First-principles data

## 2H-tantalum(IV) sulfide, v_Ta^{0}, supercell size: 24 atoms, chemical potential limit: S-rich
PET-OMAD-S (machine-learned potential) results
remark: doubtful: it includes the strain energy of another functional's geometry
formation enthalpy: 2.32 eV

## sillimanite (Al2SiO5) (Pnma, #62), v_Al^{0} (4-fold site), pure-element reservoirs, 32-atom supercell
r²SCAN results
formation enthalpy: 13.27 eV

## BaHg (Pm-3m, #221), Hg_i^{0}, supercell size: 32 atoms, chemical potential limit: Ba-rich
SevenNet-0 (machine-learned potential) results
formation enthalpy: 2.04 eV

## B1 magnesia, v_O^{0}, supercell size: 32 atoms, chemical potential limit: O-rich
DFT-LDA results
remark: doubtful: it includes the strain energy of another functional's geometry
formation enthalpy: 7.54 eV

## 4Ha-niobium(IV) selenide, v_Se^{0} (site 3 of 4), supercell size: 36 atoms, chemical potential limit: Se-rich
r²SCAN+D3(BJ) results
formation enthalpy: 2.49 eV

## Ga3AlAs4 (Pm), neutral Al vacancy (site 2 of 2), 32-atom cell, from the pure elements
GGA-PBEsol results
remark: doubtful
formation enthalpy: 3.40 eV

## Sc2Ni2SnTe (R3m, #160), H_i^{0}, pure-element reservoirs, 24-atom supercell
GGA-PBE results
remark: doubtful: it includes the strain energy of another functional's geometry
formation enthalpy: 0.64 eV

## In3GaTe2Se2 (P3m1), neutral In-on-Te antisite (next to 3 Ga), 32-atom cell, from the pure elements
r²SCAN+D3(BJ) results
remark: doubtful: it includes the strain energy of another functional's geometry
formation enthalpy: 2.22 eV

## Ge2SiC (Cm, #8), v_C^{0} (site 1 of 2), pure-element reservoirs, 32-atom supercell
optB86b-vdW results
remark: doubtful: it includes the strain energy of another functional's geometry
formation enthalpy: 0.36 eV

## Pb3O4 (P42/mbc), neutral O vacancy (site 2 of 2), 28-atom cell, O-rich
GGA-PBEsol results
remark: doubtful
formation enthalpy: 2.31 eV

## spinel magnesium cobaltite, v_Co^{0}, pure-element reservoirs, 28-atom supercell
GGA-PBE results
formation enthalpy: 2.99 eV

## HfSnO4 (Cmmm, #65), v_O^{0} (next to 2 Hf and 1 Sn), biaxially strained by +3% in the (001) plane (tetragonal {001}), cell of 24 atoms, relative to the elemental phases
GGA-PBE results
remark: doubtful: it includes the strain energy of another functional's geometry
formation enthalpy: 4.27 eV

## PbTiSb2 (R3m, #160), v_Pb^{0}, pure-element reservoirs, 28-atom supercell
PET-OMat-S (machine-learned potential) results
formation enthalpy: 0.81 eV

## CdZn3S3Se (Cm, #8), Zn_S^{0} (site 4 of 6), pure-element reservoirs, 32-atom supercell
GGA-PBEsol results
formation enthalpy: 4.26 eV

## Bi4SeTe5, v_Bi^{0} (next to 2 Se and 4 Te) in a sheet, pure-element reservoirs, 20-atom supercell
PET-OMat-S (machine-learned potential) results
remark: doubtful: the cell, or its vacuum, may be too small for this result
formation enthalpy: 1.57 eV

## TiNbCo4 (F-43m, #216), Co_Ti^{0}, pure-element reservoirs, 24-atom supercell
r²SCAN results
remark: doubtful: it includes the strain energy of another functional's geometry
formation enthalpy: 0.59 eV

## TaVN2 (P-6m2), neutral V vacancy, 36-atom cell, from the pure elements
revTPSS results
remark: doubtful: it includes the strain energy of another functional's geometry
formation enthalpy: 4.69 eV

## InGa3Al2N6 (P3m1), neutral Ga vacancy (site 2 of 3), 36-atom cell, from the pure elements
PBE+D3(BJ) results
remark: doubtful: it includes the strain energy of another functional's geometry
formation enthalpy: 7.31 eV

## Ga2Al2N3As (Cm, #8), N_i^{0}, pure-element reservoirs, 32-atom supercell
r²SCAN results
remark: doubtful: it includes the strain energy of another functional's geometry
formation enthalpy: 1.68 eV

## Ba2ZrHfO6 (P4/mmm, #123), Zr_Ba^{0}, pure-element reservoirs, 30-atom supercell
revPBE results
remark: doubtful: it includes the strain energy of another functional's geometry
formation enthalpy: 4.07 eV

## lithium hydrogen sulfide (Pmc21, #26), v_S^{0} (site 2 of 2), pure-element reservoirs, 24-atom supercell
GGA-PBE results
remark: doubtful: it includes the strain energy of another functional's geometry
formation enthalpy: 2.23 eV

## orthorhombic ruthenium diboride, v_B^{0}, supercell size: 24 atoms, chemical potential limit: Ru-rich
PET-MAD-S 1.6 (machine-learned potential) results
formation enthalpy: 1.08 eV

## cubic sodium tetraselenoantimonate, v_Se^{0}, pure-element reservoirs, 32-atom supercell
PET-MAD-S 1.6+D3(BJ) (machine-learned potential) results
formation enthalpy: 0.83 eV

## rock-salt ScN (Fm-3m), neutral F interstitial, 32-atom cell, Sc-rich
GGA-PBE results
formation enthalpy: 1.14 eV

## Ta3NbS8 (C2/m), neutral S vacancy (site 1 of 4), 24-atom cell, from the pure elements
PET-MAD-S 1.6 (machine-learned potential) results
remark: doubtful: it includes the strain energy of another functional's geometry
formation enthalpy: 3.50 eV

## NbMoSe4 (P-6m2, #187), Mo_Se^{0} (next to 3 Mo), pure-element reservoirs, 24-atom supercell
MACE-MPA-0 (machine-learned potential) results
remark: doubtful: it includes the strain energy of another functional's geometry
formation enthalpy: 3.53 eV

## LiAlSn2O6 (R3), neutral Li-on-Sn antisite (site 1 of 2), 40-atom cell, from the pure elements
PBE+D3 results
remark: doubtful: it includes the strain energy of another functional's geometry
formation enthalpy: 4.67 eV

## In4GaAs5 (Cm, #8), v_In^{0} (site 3 of 4), pure-element reservoirs, 30-atom supercell
WC results
remark: doubtful: it includes the strain energy of another functional's geometry
formation enthalpy: 3.43 eV

## WMoSe4 (P-6m2, #187), Se_i^{0}, pure-element reservoirs, 24-atom supercell
MACE-MPA-0 (machine-learned potential) results
remark: doubtful: it includes the strain energy of another functional's geometry
formation enthalpy: 2.80 eV

## SiGe (Cm), neutral Si vacancy (site 3 of 5), 30-atom cell, Ge-rich
MACE-MPA-0 (machine-learned potential) results
formation enthalpy: 2.12 eV

## Al4As3P (P-43m, #215), v_Al^{0}, pure-element reservoirs, 32-atom supercell
GGA-PBEsol results
remark: doubtful
formation enthalpy: 4.35 eV

## WMoS2Se2 (P-6m2, #187), v_Se^{0}, -1.5% biaxial strain in the (0001) plane of the ordered structure, 24-atom supercell, referenced to the pure elements
MACE-MPA-0+D3(BJ) (machine-learned potential) results
formation enthalpy: 2.42 eV